| Crystal | Symmetry | System | Functional | Remark | Result |
|---|---|---|---|---|---|
| VTi3C2N2(010) surface | C2/m | 4.5-Å-thick slab | mBEEF | doubtful: the average over energy may be far from the value at the Fermi level itself, and can even change the other way | DOS within ~0.2 eV of EF 0.416 states/eV per atom |
| Ge5Si4C | Imm2 | - | PBEsol | - | DOS within ~0.4 eV of EF 0.100 states/eV per atom |